DFT results

Compound  Space group  Theory  Remark  Energy of mixing from GdTlS2 and GdRbS2 in the R-3m structure [meV/atom]
Gd3RbS6Tl2  C2/m  DFT (LDA)  doubtful: it includes the strain energy of another functional's geometry  -3.329